First-principles data

We ran DFT-r2SCAN on monoclinic ZrSnO4 in C2/c and found that its square root of the a-axis mean-square displacement of O at 298 K is 0.074 Å, its u_rms(O) along b at 298 K is 0.072 Å and its 298 K rms displacement ⟨u_c²⟩^(1/2) of oxygen atoms is 0.076 Å.